First-principles data

AlSiCN in Pmm2, (101) surface by r2SCAN+rVV10 (remark: may be polar) -> surface energy σ 2.66 J/m2
TiTaSi in Fmmm, (101) surface by DFT-r2SCAN -> surface energy σ 2.49 J/m2
Na4VO4 in P-1, (01-1) surface by DFT-r2SCAN -> surface energy σ 0.51 J/m2
NiPdSi2 in Pmc2_1, (111) surface, spin-unpolarized by DFT-r2SCAN -> surface energy σ 1.52 J/m2
Ca2NdRuO6 in Pc, (001) surface by DFT-r2SCAN (remark: may be polar) -> surface energy σ 1.33 J/m2
HfTi5N5 in C2/m, (010) surface by DFT-r2SCAN -> surface energy σ 1.63 J/m2
Tb3CoNi in C2/m, (001) surface by DFT-r2SCAN -> surface energy σ 0.74 J/m2
NiGa2 in I4/mmm, (103) surface, no spin by r2SCAN+rVV10 -> surface energy σ 1.65 J/m2
Ti5TaC6 in C2/m, (131) surface by DFT-r2SCAN -> surface energy σ 1.71 J/m2
SrCaGe in Pnma, (102) surface by DFT-r2SCAN -> surface energy σ 0.77 J/m2
Lu3AlO6 in R-3, (21-31) surface by DFT-PBEsol -> surface energy σ 1.40 J/m2
FeCo4 in I4/m, (121) surface by DFT-r2SCAN -> surface energy σ 2.53 J/m2
ScSbTe3 in Pnma, (102) surface by DFT-r2SCAN (remark: may be polar) -> surface energy σ 0.16 J/m2
CdIn2GeN4 in I-42m, (110) surface by DFT-r2SCAN -> surface energy σ 1.59 J/m2
Ti3NbIn2N2 in P3m1, (0001) surface by DFT-r2SCAN -> surface energy σ 1.84 J/m2
MnBe3 in P4/mmm, (100) surface by DFT-r2SCAN -> surface energy σ 2.65 J/m2
CdBiP in C2, (021) surface by r2SCAN+rVV10 -> surface energy σ 0.60 J/m2
Hf5Co in Cmcm, (130) surface, spin-unpolarized by DFT-r2SCAN -> surface energy σ 1.99 J/m2
SrAg9Al2 in I4_1/amd, (100) surface by DFT-r2SCAN -> surface energy σ 0.96 J/m2
CdZnTe2 in P-4m2, (113) surface by r2SCAN+rVV10 -> surface energy σ 0.54 J/m2
RbBiS2 in R-3m, (10-17) surface by r2SCAN+rVV10 -> surface energy σ 0.43 J/m2
BaSrAuN in Cmcm, (150) surface by DFT-r2SCAN -> surface energy σ 0.51 J/m2
HgCd2Te2Se in Cmc2_1, (110) surface by r2SCAN+rVV10 -> surface energy σ 0.29 J/m2
Cu3Ni4ScO12 in Im-3, (321) surface by DFT-r2SCAN (remark: perhaps lowered by a distortion) -> surface energy σ 1.39 J/m2
Zr2Rh5Ga in P4/mmm, (113) surface by DFT-r2SCAN -> surface energy σ 2.26 J/m2
Sb6O13 in Imm2, (101) surface by r2SCAN+rVV10 (remark: may be polar) -> surface energy σ 0.79 J/m2
Ga2SiTe in I-42d, (101) surface by r2SCAN+rVV10 -> surface energy σ 0.85 J/m2
SrAlIO6 in P-31c, (0001) surface by DFT-r2SCAN -> surface energy σ 1.08 J/m2
phosphorus pentasulfide in P-1, (100) surface by r2SCAN+D4 -> surface energy σ 0.09 J/m2
MgCd in Pmma, (011) surface by DFT-r2SCAN -> surface energy σ 0.65 J/m2
MgB3O3(OH)5·5H2O in P-1, (010) surface by r2SCAN+rVV10 -> surface energy σ 0.38 J/m2
ThRuSi3 in I4mm, (103) surface by DFT-r2SCAN -> surface energy σ 1.73 J/m2